Li$_3$FeN$_2$ (#72), +1.8% shear deformation between [001] and [100]
functional: MACE-MPA-0 (machine-learned potential)
E$_{strain}$: 0.430 meV atom⁻¹
shearing stress: 0.823 GPa